Calculated properties

crystal & space group & case & theory & remark & result \\
\hline
gallium zinc oxide (amorphous, 2 Ga per 1 Zn) & - & O atom (bonded to 3 Ga at 1.85 to 2.10 Å), defect-free, quenched sample 5 & r²SCAN & such values missed their lab check; a learned potential made the glass & ¹⁷O quadrupolar coupling constant C_Q 5.36 MHz; electric-field-gradient (EFG) asymmetry η 0.10 \\
wurtzite-structure AlN containing 4.17 at.% beryllium and 4.17 at.% silicon relative to total cations & - & stress-free, one quasi-random Al44Be2Si2N48 cell, uniform polarization reversal through the layered hexagonal structure & r²SCAN+rVV10 & - & saddle-point volume per cation site 19.21 Å³; axial ratio c/a of the saddle-point configuration 1.290; theoretical band gap (at the transition state) 3.88 eV \\
amorphous multicomponent oxide with In, Ga and Zn cations in a mole ratio of 4:2:3 & - & O atom (bonded to 2 In and 2 Zn; 3.15 Å from the defect) at an O vacancy holding one H (charge -1; as H on metal; the missing O was bonded to 3 In and 1 Zn; nearest metals In at 2.0 Å, In at 2.0 Å, Zn at 2.3 Å, In at 2.7 Å and Zn at 3.2 Å) & HSE06 on r²SCAN geometries & such values missed their lab check; a learned potential made the glass; it may ionize in a larger cell; metals trap two of the electrons, and in HSE06 such forms are almost never as stable as charge +1 & ¹⁷O quadrupolar coupling constant C_Q 2.43 MHz \\
Al$_{4}$Sb$_{3}$As & P$\bar{4}$3m & interstitial Ru, an ordered alloy & HSE06 & a lower state may be missing; this method missed its lab check & lowest stable net charge 0.00 e \\
Zn in place of one Zr atom 1.1 Å below the Si-terminated ZrSi2(021) surface & - & axes c < a < b, Zn relaxes off the site & rev-vdW-DF2 & - & height h of Zn above the top atoms of the bare surface 0.05 Å; off-site displacement of Zn 1.39 Å; shortest Zn–Si distance 2.39 Å; Bader charge on Zn 0.19 e; maximum displacement of the host atoms 0.24 Å \\
interstitial H in amorphous In-Ga-Zn oxide (In:Ga:Zn = 2:2:1) & - & mean over samples, Fermi level at the conduction band minimum, against ½H2 & HSE06 & a learned potential made the glass; the activation energy is too high, to judge by measurements & combined formation (lowest) and long-range migration energy, E$_{f}$ + E$_{b}$, in the +1 charge state 0.21 eV \\
sapphire (Al$_{2}$O$_{3}$) & - & As incorporated on the Al sublattice, net spin 1 μB at charge -3 and 0 μB at charge -4, in a metastable form at charge -4 & DD-r²SCAN & one charge is never the lowest (negative U); an unsure charge correction; such values missed their lab check & relaxation energy in charge state -3, from the equilibrium geometry of charge state -4 1.86 eV; Huang–Rhys factor S for relaxation in charge state -3 from the geometry of charge state -4 45; effective phonon energy ħΩ in charge state -3, along the -3/-4 configuration coordinate 36 meV; relaxation energy in charge state -4, from the equilibrium geometry of charge state -3 1.97 eV; Huang–Rhys factor S for relaxation in charge state -4 from the geometry of charge state -3 43; effective phonon energy ħΩ in charge state -4, along the -3/-4 configuration coordinate 40 meV \\
amorphous Al2O3 on β-Ga2O3(-201) & - & Al atom (bonded to 2 F at 1.78 to 1.92 Å and 3 O at 1.78 to 1.83 Å; bonded to the added F; 0.6 Å into the amorphous Al2O3 from the interface) at an O vacancy with added 2 F (charge 0; 0.9 Å into the amorphous Al2O3 from the interface) in a stack & r²SCAN ΔSCF on HSE06 geometries & atoms' shifts narrowly missed their lab check; one small model of the interface; the glass has partly ordered; the frozen core made Al's shifts 12% off in test molecules & aluminum 2p binding energy minus its average over the interior of the amorphous Al$_{2}$O$_{3}$ lacking the defect 0.48 eV \\
hydroxylated anatase TiO2(001), with 4.7 terminal OH per nm² & - & surface Ti atom (bonded to 5 O, and to O of the adsorbate; 1.6 Å below the adsorbate-free surface's top heavy atom) beside intact adsorbed MeCHO, coverage 0.78 per nm² & r²SCAN+rVV10 & the real surface's full reconstruction is left out; at best metastable, as a reacted form is lower & minimum Ti–O bond length 1.82 Å; maximum Ti–O bond length 1.98 Å; Ti(surface)-O(adsorbate) bond distance 2.30 Å \\
rock-salt PbSe & Fm$\bar{3}$m & Sn incorporated on the Pb sublattice, with the pure elements as reservoirs & rev-vdW-DF2 with HSE06 band edges & not checked against measurements & defect formation enthalpy with the Fermi energy at midgap 0.19 eV; most stable charge state with the Fermi level at midgap 0.00 e \\
beta-Si$_{3}$N$_{4}$ & - & Si on the N site complexed with Ti incorporated on the Si sublattice, in its lowest form at each charge & HSE06 & the supercell may bias an open shell's anisotropy; not checked against measurements & strain derivative of the formation energy in charge state 0 under tensile biaxial strain in the (001) plane -322 meV/%; strain derivative of the defect formation energy for uniaxial stress along [100] (tensile strain positive), charge state 0, minimum over defect orientations -120 meV/%; strain sensitivity of the defect formation energy under [100] uniaxial tensile stress, signed maximum over orientations (q = 0) -79 meV/% \\
single interstitial Mg atom in a-TiN & - & relaxed from the largest voids, mean over sites & RPBE on r²SCAN geometries & the same calculation in r2SCAN missed its lab check; a learned potential made the glass; an estimate, as the glass settled further at some sites; single hops understate the barrier to diffusion & solution energy at the easiest hop's saddle against bulk Mg 1.97 eV \\
AlGa$_{7}$As$_{8}$ & F$\bar{4}$3m & Re incorporated on the Ga sublattice, an ordered alloy, on the 4a site with 4 As neighbours at a mean 2.46 Å & r²SCAN & - & rhenium Bader net charge at a total defect charge of +2 0.54 e; rhenium Bader net charge at a total defect charge of +1 0.48 e; rhenium Bader net charge at a total defect charge of 0 0.41 e \\
dissociation of adsorbed NH$_{3}$ into adsorbed NH$_{2}$ and H on Ir(100) & - & - & harmonic transition-state theory on optB88-vdW//rev-vdW-DF2 & the same calculation in rev-vdW-DF2 missed its lab check on barriers & log10(k$_{f}$/s⁻¹) at 200 °C 1.7; log10(k$_{f}$/s⁻¹) at 300 °C 3.5; log10(k$_{f}$/s⁻¹) at 400 °C 4.8; log10 of the reverse rate constant in s⁻¹ at 300 °C, per site at unit coverages 1.0; log10 of the reaction probability per gas-surface collision at 300 °C -0.7 \\
otherwise H-covered diamond(111) & - & reaction NH3(g) → NH2* + H* (dissociative adsorption) at two neighbouring top atoms (bare C and bare C), 0.88 nm² cell & transition-state theory on r²SCAN+rVV10 & this method missed its lab check on barriers; a spin crossing wasn't calculated; a structure isn't fully relaxed; its electronic state is in doubt & log10 of the reaction rate per free site in s⁻¹ from the gas at 1 Torr and 700 °C 2.3; log10 of the reaction rate per free site in s⁻¹ from the gas at 1 Torr and 900 °C 2.6; log10 of the reaction rate per free site in s⁻¹ from the gas at 1 Torr and 1100 °C 2.9 \\
α-quartz SiO2 & P3221 & Hf on Si's site next to Hf on Si's site, in its lowest form at each charge & HSE06 & depends on the cell's size; not checked against measurements & charge-state +1 relaxation volume, Fermi level pinned to the valence band edge 18.6 Å³; relaxation volume for q = +1, E$_{F}$ at the CBM 35.4 Å³ \\
gaseous GaH2Me & - & name: dihydrido(methyl)gallium & G0W0@ωB97X-D3(BJ)//ωB97X-D3(BJ) & - & vertical ionization energy from occupied level 1 (counted from the HOMO, degenerate levels as one) 10.6 eV \\
CH$_{3}$C(CH$_{2}$)CH$_{3}$(ads) → CH$_{3}$C(CH$_{2}$)CH$_{2}$(ads) + H(ads) on Al/Cu-terminated η2-CuAl(001) in the b < c < a axis setting & - & - & rev-vdW-DF2 & this method missed its lab check & reaction barrier measured from the adsorbed reactant 1.24 eV; transition-state energy referenced to the vapor-phase reactant 0.11 eV \\
loss of one H atom from adsorbed CH$_{3}$NC(CH$_{3}$)N to the surface, forming CH$_{3}$NC(CH$_{2}$)N* and H*, on Al-terminated NiAl(100) & - & - & rev-vdW-DF2 & not checked against measurements & reaction energy for separately adsorbed reactants and products -0.55 eV \\
WCl5 adsorbed on bare C54-TiSi2(001) & - & coverage 0.64 per nm², reacted: split into WCl4 (on Si and Ti) and Cl (on Ti), 1 W-Cl bond opened & optB88-vdW & not checked against measurements; the thin slab distorts; the surface is metastable, as it has a lower form; other products may be lower & reactive adsorption energy E$_{ads}$ vs. gas-phase adsorbate (more negative = stronger binding) -7.13 eV \\
hydroxylated ZnO (wurtzite) (0001), 5.6 bridging OH/nm^2 & - & reaction OH* + HCOOH → O2CH* + H2O (surface group's replacement), 1.08 nm² cell & RPBE//r²SCAN+rVV10 & not checked against measurements; the polar slab has an unscreened field & E$_{rxn}$ at the most stable site found (separated products vs. separated reactants) -0.73 eV \\
amorphous multicomponent oxide with In, Ga and Zn cations in a mole ratio of 2:3:1 & - & O atom (bonded to 1 In and 2 Ga; 2.75 Å from the defect) at an O vacancy holding one H (charge -1; as H on metal; the missing O was bonded to 2 In and 2 Ga; nearest metals Ga at 1.8 Å, In at 2.4 Å, Ga at 2.5 Å, In at 3.1 Å and In at 3.3 Å) & HSE06 on r²SCAN geometries & such values missed their lab check; a learned potential made the glass; it may ionize in a larger cell; metals trap two of the electrons, and in HSE06 such forms are almost never as stable as charge +1 & ¹⁷O quadrupolar coupling constant C_Q 4.33 MHz \\
heavily Te-doped InN (P6₃mc) at a doping level of 8.9×10²⁰ cm⁻³ (2.78% of N replaced) & - & periodic array of neutral dopants, at the undoped r2SCAN lattice, no spin-orbit coupling & TASK on r²SCAN geometries & not checked against measurements & band velocity at E$_{F}$ normalised to the undoped value after correction for band folding by the dopant array 1; spectral weight of the unfolded band at the Fermi surface 94 %; Te band character at E$_{F}$ 1.3 %; band weight on replaced host atom (undoped, at FS) 1.7 % \\
amorphous Ga-Zn oxide (Ga:Zn = 5:1) & - & Ga atom (with a share of the trapped electrons; neighbours O at 1.90, 1.93 and 2.04 Å; nearest metal Ga at 2.51 Å; 2.11 Å from the defect) at an O vacancy holding one H (charge -1; as H on metal; the missing O was bonded to 3 Ga; nearest metals Ga at 1.6 Å, Ga at 2.1 Å, Ga at 2.2 Å, Zn at 3.2 Å and Ga at 3.6 Å) & LAK on r²SCAN geometries & such values missed their lab check; a learned potential made the glass; metals trap two of the electrons & ⁷¹Ga QCC (C_Q) 34.3 MHz; electric-field-gradient (EFG) asymmetry η 0.28 \\
diamond cubic Si & Fd-3m & S on Si's site, charge +1, spin 1/2, about Td symmetry, nucleus: Si with 4 Si at 2.36 to 2.37 Å, 5.87 Å from the atom with the most spin, mean of 12 alike & HSE06 & the isotropic part lacks core polarization & smallest-magnitude principal value of the ²⁹Si hyperfine tensor -12.0 MHz; intermediate-magnitude principal value of the ²⁹Si hyperfine tensor -12.1 MHz; largest-magnitude principal value of the ²⁹Si hyperfine tensor -13.2 MHz \\
C$_{2}$H$_{5}$ on CH$_{2}$CHCHCH$_{2}$-precovered Ru(0001) (2.0 CH$_{2}$CHCHCH$_{2}$/nm²) & - & 1.02 nm² cell & rev-vdW-DF2 & this method missed its lab check on clean surfaces & formation energy referenced to gas-phase CH$_{4}$ and H$_{2}$ 0.89 eV; change in adsorption energy relative to the clean surface (positive = weaker binding) 0.15 eV \\
β-ZrF$_{4}$ ($\bar{1}$11) surface & - & ligand transfer F* + TiCl4 → Cl* + TiFCl3, which hands Cl to a top Zr atom (originally bonded to 6 F), 1.80 nm² cell & transition-state theory on ωB97M-V//r²SCAN+rVV10 & r2SCAN+rVV10 missed its lab check on barriers; a higher saddle may lie on the way; the products lie above the transition state & log10 of the reaction rate per free site (s⁻¹) from the gas at 1 Torr and 150 °C 3.0; log10 of the reaction rate per free site (s⁻¹) from the gas at 1 Torr and 250 °C 2.6; log10 of the reaction rate per free site (s⁻¹) from the gas at 1 Torr and 350 °C 2.3; base-10 logarithm of the forward rate constant in s⁻¹ at 150 °C, with the adsorbed state as the initial state 8.8; base-10 logarithm of the forward rate constant in s⁻¹ at 250 °C, with the adsorbed state as the initial state 9.4; base-10 logarithm of the forward rate constant in s⁻¹ at 350 °C, with the adsorbed state as the initial state 9.8 \\
zinc-blende GaP & F-43m & Te on P's site next to interstitial H, charge +1, spin 1/2, about Cs symmetry, nucleus: Ga with 3 P at 2.32 to 2.36 Å, 1 H at 2.61 Å and 1 Te at 2.66 Å, 3.69 Å from the atom with the most spin & r²SCAN on HSE06 geometries & this charge is never the stable one; the isotropic part lacks core polarization; in a test radical the isotropic part was over 25% off the all-electron value & isotropic hf interaction constant a of ⁶⁹Ga 320 MHz; ⁶⁹Ga anisotropic hyperfine parameter b (A∥ = a + 2b) 11.2 MHz \\
4H-SiC & P6$_{3}$mc & Ir incorporated on the Si sublattice, 4H polytype, hexagonal (h) Si site, charge +1 & PBEsol (partly with r²SCAN force constants) + T-matrix & not checked against measurements; the defect's scattering is probably a little low; a charged defect's resonance can depend on the cell's size; from a small supercell, whose images affect the defect strongly; the force constants are rough & ν$_{res}$, lowest resonant scattering frequency of phonons, sharp or broad, from phase shifts 3.2 THz \\
clean p(2×2)-reconstructed Si$_{0.5}$Ge$_{0.5}$(100) surface with asymmetric dimers & - & intact adsorbed EtSH, coverage 0.82 per nm² & r²SCAN on r²SCAN+rVV10 geometries & one random arrangement of the alloy & change in the vacuum energy level from the adsorbate-free to the adsorbate-covered surface -0.68 eV \\
gaseous V(OH)(OEt)3 & - & name: triethoxo(hydroxo)vanadium & PBE0-D3(BJ)//ωB97X-D3(BJ) & not checked against measurements & VIE 7.56 eV; adiabatic ionization energy 6.82 eV; EA_v 0.34 eV; EA (adiabatic) 1.26 eV; anion VDE 1.98 eV \\
second TS of F⁻-induced Si–O bond scission in aqueous SiF$_{3}$-OSiH$_{3}$ (a molecular model of SiO$_{2}$) & - & 4 further explicit waters, etchant at 1 mol/L, associative path; at this point: Si-O forms & ωB97M-V/SMD//B3LYP-D4 & - & bond order (Wiberg) of the Si–O linkage to the departing fragment 0.64; IAO charge on the central Si atom 2.02 e; IAO-derived partial atomic charge on the O being displaced -1.01 e; Wiberg index for the partially formed Si-O bond 0.07 \\